r2SCAN+rVV10 predicts that the barium cadmium antimonide BaCdSb<sub>2</sub> (I4/mmm, #139) has a CIELAB lightness L* of 64, a redness (a*) of -2, a CIELAB b* (+ yellow, − blue) of -11 and a colour coordinate C* (CIELAB) of 12.
r2SCAN predicts that AgCa2N (R3m, No. 160) has a CIELAB lightness L* of 70, a redness (a*) of 3, a CIELAB b* (+ yellow, − blue) of 3 and a colour coordinate C* (CIELAB) of 4.
r2SCAN gives the Pd-Au-In compound Pd<sub>5</sub>Au<sub>6</sub>In (Cmmm, #65) a CIELAB lightness L* of 80, a redness (a*) of 1, a CIELAB b* (+ yellow, − blue) of 6 and a colour coordinate C* (CIELAB) of 6.
r2SCAN predicts that Co3AlSi5 (C2/c) has a CIELAB lightness L* of 65, a redness (a*) of 13, a CIELAB b* (+ yellow, − blue) of 2 and a colour coordinate C* (CIELAB) of 13.
r2SCAN predicts that MgPd3Au12 (P4/mmm) has a CIELAB lightness L* of 79, a redness (a*) of 4, a CIELAB b* (+ yellow, − blue) of 3 and a colour coordinate C* (CIELAB) of 5.
r2SCAN predicts that the Mg-Rh-In compound MgRhIn<sub>2</sub> (Cmcm, #63) has a CIELAB lightness L* of 77, a redness (a*) of 5, a CIELAB b* (+ yellow, − blue) of 3 and a colour coordinate C* (CIELAB) of 6.
r2SCAN gives the Y-Ir-Ga compound Y<sub>4</sub>Ir<sub>4</sub>Ga (C2/m, #12) a CIELAB lightness L* of 77, a redness (a*) of 1, a CIELAB b* (+ yellow, − blue) of 2 and a colour coordinate C* (CIELAB) of 2.
r2SCAN gives YPtZnGe2 (I-4m2) a CIELAB lightness L* of 76, a redness (a*) of 5, a CIELAB b* (+ yellow, − blue) of 0.00 and a colour coordinate C* (CIELAB) of 5.
r2SCAN predicts that the calcium ruthenium rhodium phosphide CaRuRhP<sub>2</sub> (I-4m2, #119) has a CIELAB lightness L* of 76, a redness (a*) of -6, a CIELAB b* (+ yellow, − blue) of 6 and a colour coordinate C* (CIELAB) of 9.
r2SCAN gives the Eu-Cu-In compound EuCuIn<sub>4</sub> (Cmcm, #63) a CIELAB lightness L* of 87, a redness (a*) of 1, a CIELAB b* (+ yellow, − blue) of 2 and a colour coordinate C* (CIELAB) of 2.
r2SCAN predicts that the Cu-Ag-Au compound Cu<sub>2</sub>AgAu (P4/mmm, #123) has a CIELAB lightness L* of 86, a redness (a*) of 3, a CIELAB b* (+ yellow, − blue) of 13 and a colour coordinate C* (CIELAB) of 14.
r2SCAN gives Pd<sub>6</sub>La<sub>2</sub>SiB (R-3m, #166) a CIELAB lightness L* of 75, a redness (a*) of -2, a CIELAB b* (+ yellow, − blue) of 6 and a colour coordinate C* (CIELAB) of 6.
r2SCAN+rVV10 gives PdTa<sub>2</sub>Se<sub>4</sub>S<sub>2</sub> (C2/m, #12) a CIELAB lightness L* of 66, a redness (a*) of 1, a CIELAB b* (+ yellow, − blue) of -2 and a colour coordinate C* (CIELAB) of 2.
r2SCAN gives the manganese iron nickel nitride Mn<sub>2</sub>FeNiN (P4/mmm, #123) a CIELAB lightness L* of 74, a redness (a*) of 0.00, a CIELAB b* (+ yellow, − blue) of 2 and a colour coordinate C* (CIELAB) of 2.
r2SCAN predicts that YZn9In2 (R-3m) has a CIELAB lightness L* of 89, a redness (a*) of -1, a CIELAB b* (+ yellow, − blue) of -1 and a colour coordinate C* (CIELAB) of 1.
r2SCAN gives the Ca-Ni-Zn compound Ca<sub>4</sub>Ni<sub>3</sub>Zn (Pmm2, #25) a CIELAB lightness L* of 78, a redness (a*) of 0.00, a CIELAB b* (+ yellow, − blue) of -1 and a colour coordinate C* (CIELAB) of 1.